Calculated properties

formula, symmetry, system, method, remark, formation energy from the elements [eV/atom], lab value
monoclinic Ba2CaAl2P4, #12, -, PBEsol+D3, doubtful: it includes the strain energy of another functional's geometry, -1.08, -
monoclinic Mo2SSe2Te, #12, -, DFT (LDA), doubtful: it includes the strain energy of another functional's geometry, -0.66, -
monoclinic Sb6SSe3Te5, #8, "two-dimensional crystal, layer count 1", r2SCAN+D4, -, -0.14, -
tetragonal TiVO4, #109, -, TM, doubtful: it includes the strain energy of another functional's geometry, -2.76, -
monoclinic MgB2F8, #12, -, PBEsol+D3(BJ), doubtful: it includes the strain energy of another functional's geometry, -3.06, -
B1 tantalum carbide, -, -, rev-vdW-DF2, doubtful: it includes the strain energy of another functional's geometry, -0.68, "formation enthalpy -146.5 kJ/mol, or -0.7592 eV/atom (298 K)"
monoclinic Cu4Ag4Al, #8, -, SG4, doubtful: it includes the strain energy of another functional's geometry, 0.02, -
trigonal Hf2VCN2, #156, -, DFT (PBEsol), -, -1.37, -
cubic TaAlCu4, #216, -, RPA@r2SCAN, -, 0.07, -
Ir3Ge, I4/mcm, -, r2SCAN+SOC, doubtful: it includes the strain energy of another functional's geometry, -0.07, -
rhombohedral Y2NO, #166, -, r2SCAN+D3(BJ), doubtful: it includes the strain energy of another functional's geometry, -2.68, -
Ba3SrRhAu, Pmm2, -, PET-OMat-S (machine-learned potential), -, -0.32, -
monoclinic In7N2P3As2, #8, -, SOGGA, doubtful: it includes the strain energy of another functional's geometry, -0.02, -
tetragonal Ti2TaBi, #123, -, hybrid DFT (HSE06), doubtful: it includes the strain energy of another functional's geometry, -0.14, -
tetragonal Y2ScCu3, #123, -, SevenNet-l3i5 (machine-learned potential), -, -0.26, -
cubic LaCe3Pt16In4, #215, -, r2SCAN+rVV10, -, -0.86, -
CdIn4Sn4, Cm, -, DFT (LDA), doubtful: it includes the strain energy of another functional's geometry, 0.03, -
triclinic Ta2Mo4C5, #1, -, hybrid DFT (HSE06), doubtful: it includes the strain energy of another functional's geometry, -0.25, -
orthorhombic Pd2Bi, #36, -, DFT (PBEsol), -, -0.23, -
monoclinic La6NO5, #12, -, BEEF-vdW, doubtful: it includes the strain energy of another functional's geometry, -2.68, -
trigonal Zr3NbAl2C2, #156, -, DFT (r2SCAN), -, -0.73, -
MoNi2Si3, Pmc21, -, WC, doubtful: it includes the strain energy of another functional's geometry, -0.53, -
orthorhombic Ba2HgAsP, #36, -, MACE-MPA-0 (machine-learned potential), -, -0.83, -
YHfP2, R-3m, -, WC, doubtful: it includes the strain energy of another functional's geometry, -1.56, -